First-principles data

S$_{3}$SeZn$_{4}$ (P$\bar{4}$3m, #215) | GGA-PBEsol | largest normal-mode wavenumber at the simulation cell's Brillouin-zone center 310.1 1/cm | mixing energy relative to ZnS and ZnSe in the F$\bar{4}$3m structure 7.680 meV/atom
Br$_{3}$Cs$_{2}$I$_{3}$Sn (Fmm2, #42) | GGA-PBE | largest normal-mode wavenumber at the simulation cell's Brillouin-zone center 186.0 1/cm
CsKNa2Se2 (P-4m2) | PET-OMAD-S (machine-learned potential) | largest normal-mode wavenumber at the simulation cell's Brillouin-zone center 156.8 1/cm
GeSe$_{2}$ (Ibam, #72) | PBE+D3(BJ) | largest normal-mode wavenumber at the simulation cell's Brillouin-zone center 322.5 1/cm
BrIRb$_{2}$ (P4/mmm, #123) | GGA-PBEsol | largest normal-mode wavenumber at the simulation cell's Brillouin-zone center 92.48 1/cm
Al$_{3}$Ga$_{2}$In$_{3}$NP$_{7}$ (Cm, #8) | PET-OMat-S (machine-learned potential) | largest normal-mode wavenumber at the simulation cell's Brillouin-zone center 491.7 1/cm | mixing energy relative to In$_{3}$Ga$_{2}$Al$_{3}$P$_{8}$ and In$_{3}$Ga$_{2}$Al$_{3}$N$_{8}$ in the Cm structure 81.69 meV/atom
Na3LiC2O6 (Cm) | GGA-PBEsol | largest normal-mode wavenumber at the simulation cell's Brillouin-zone center 1473 1/cm
AlGa$_{3}$P$_{4}$ (P$\bar{4}$3m, #215) | PET-MAD-S 1.6 (machine-learned potential) | largest normal-mode wavenumber at the simulation cell's Brillouin-zone center 423.1 1/cm | mixing energy relative to AlP and GaP in the F$\bar{4}$3m structure 1.303 meV/atom
MgZnAl4O8 (F-43m) | LDA | largest normal-mode wavenumber at the simulation cell's Brillouin-zone center 772.9 1/cm
Al2AsP (P-4m2) | r²SCAN | largest normal-mode wavenumber at the simulation cell's Brillouin-zone center 417.6 1/cm | mixing energy relative to AlP and AlAs in the F$\bar{4}$3m structure 7.092 meV/atom
Ti3Zr3N4 (Cm) | PET-OMat-S (machine-learned potential) | largest normal-mode wavenumber at the simulation cell's Brillouin-zone center 567.1 1/cm
C3Si7 (Imm2) | GFN1-xTB (tight binding) (remark: doubtful: it relaxed to a cell whose proportions differ from the given one's by over 8%) | largest normal-mode wavenumber at the simulation cell's Brillouin-zone center 709.0 1/cm